{"formula": "α-Al2O3", "sg": "R-3c", "case": "Zn on Al's site, charge 0, spin 1/2, about C1 symmetry, nucleus: Al with 6 O at 1.85 to 1.96 Å, 1.89 Å from the atom with the most spin", "xc": "PBEsol on HSE06 geometries", "remark": "not a gapped ground state in this method; the isotropic part lacks core polarization", "a_iso(²⁷Al) [MHz]": -7.61, "b(²⁷Al) = (A_∥ − A_iso)/2 [MHz]": 0.31}